Simulation summary

Within MACE-MPA-0 (machine-learned potential), orthorhombic Al2B3As3Sb2 (space group Imm2) (at 16 GPa) (remark: doubtful: it relaxed to a cell whose proportions differ from the given one's by over 8%) is found to have a volume of 16.7 Å³/atom.

monoclinic SnHf4O9 (space group C2) was studied in AM05, where its hole mass (harmonic mean over directions) equals 2.259 m_e.

Within HSE06, AgIn2BiS2 (space group I-4m2) is found to have a density of states within about 0.2 eV of the Fermi level of 0.093 states/eV per atom.

SrO2 (space group Pa-3) was studied in DD-r2SCANH, where its computed band gap equals 6.81 eV.

Within r²SCAN, monoclinic Sn3PbGe2Si2 (space group C2) is found to have a volume of 28.4 Å³/atom.

Within r²SCAN, tetragonal BeZnSi2P4 (space group I-4) is found to have an elastic constant C33 of 164.0 GPa, an elastic constant C44 of 84.34 GPa, a Poisson's ratio (Hill average) of 0.217, a longitudinal speed of sound in a polycrystal of 7.923 km/s, a transverse speed of sound in a polycrystal of 4.763 km/s and an elastic Debye temperature of 600.9 K.

Within r2SCAN+D3(BJ)-ATM, monoclinic Rb2TlInO4 (space group P2/m) (+2% biaxial strain in the (010) plane) is found to have a static permittivity of 12.7.

orthorhombic BaAgIn2Ge (space group Imm2) was studied in PBEsol, where its lowest optical phonon at the zone centre (negative if imaginary) equals 21.73 cm⁻¹, its electron-phonon coupling constant λ equals 0.422 and its electrons' mean free path at 300 K equals 8.785 nm.